{"compound": "SrTiSi2O7", "space_group": "Cmcm, No. 63", "system": "under uniaxial strain of +1.5% in the [001] direction", "method": "MS1", "V/N [Å³/atom]": 12.8}
{"compound": "CdSnSe", "space_group": "P3m1, No. 156", "method": "MS-PBEl", "V/N [Å³/atom]": 25.8}